tetragonal YMn₄Au₃ in P4/nmm, tetragonal was studied in r2SCAN, where its largest atomic moment equals 4.36 μB, its magnetisation equals 0.01 T, its size of the spin polarisation at Fermi level equals 1 % and its lead of parallel spins over the best other order equals -155 meV per magnetic atom.

Within r2SCAN, hexagonal molybdenum diboride in P6₃/mmc, hexagonal is found to have a density of 6.84 g/cm³, a cohesive energy of 6.35 eV/atom and a states at Fermi level of 0.17 per eV per atom. As measured, MoB2 (C32, P6/mmm) has a density of 7.9 g/cm³. As measured, MoB2 (phase not stated) has a cohesive energy of 446.1 kcal/mol (derived from the formation enthalpy).